We ran PET-OMat-S (machine-learned potential) on Cu3S2Se (P3m1) (at 3 GPa) and found that its G<sub>VRH</sub> is 9.40 GPa, its aggregate Young's modulus Y (VRH) is 27.30 GPa, its single-crystal elastic constant C11 is 110.4 GPa, its single-crystal elastic constant C12 is 85.97 GPa, its single-crystal elastic constant C13 is 81.89 GPa and its single-crystal elastic constant C33 is 117.6 GPa.